DFT results

When CaPtSn (Pnma) is calculated with r2SCAN, the formation enthalpy is -1.00 eV per atom.
We ran r2SCAN on ordered W<sub>0.5</sub>Mo<sub>0.5</sub>Si<sub>2</sub> (P4/mmm) and found that its formation enthalpy is -0.39 eV per atom.
Measurements on Bi2Te3 (R-3m) find a formation enthalpy of -77.4 kJ/mol (298 K). When rhombohedral Bi2Te3 (R-3m) is calculated with optB86b-vdW, the formation enthalpy is -0.22 eV per atom.
When BiAs (R3m) is calculated with rev-vdW-DF2, the formation enthalpy is -0.03 eV per atom.
We ran r2SCAN on Ti<sub>8</sub>Mo<sub>2</sub>Rh (C2/m) and found that its mass per unit volume is 6.33 g cm⁻³, its ΔE vs. competing phases is 31 meV/atom, its cohesive energy E<sub>c</sub> is 5.12 eV per atom and its D(E<sub>F</sub>) is 0.98 per eV per atom.
When MnTiSe<sub>5</sub> (P2<sub>1</sub>/m) is calculated with r2SCAN+rVV10, the mass per unit volume is 5.44 g cm⁻³, the ΔE vs. competing phases is -1 meV/atom and the cohesive energy E<sub>c</sub> is 3.98 eV per atom.
We ran r2SCAN on V<sub>9</sub>Te<sub>8</sub> (P1) and found that its magnetic moment is 0.00 Bohr magnetons per atom.
When Ti<sub>2</sub>Ta<sub>2</sub>C<sub>3</sub> (C2/m) is calculated with r2SCAN, the formation enthalpy is -0.85 eV per atom.